Calculated properties

4H-SiC [P63mc], Mg on Si's site next to vanadium (V, which isn't a vacancy) on Si's site, 4H polytype, charge 0, spin 1/2, on the hexagonal site of Si and the quasi-cubic site of Si, about C1 symmetry, nucleus: C with 4 Si at 1.88 to 1.90 Å, 2.89 Å from the atom with the most spin / PBEsol on HSE06 geometries / A_iso(¹³C) 8.26 MHz / anisotropic ¹³C HFC A_aniso (A∥ = A_iso + 2A_aniso) 8.79 MHz / site spin magnetisation (Voronoi-cell integration) 0.079 electrons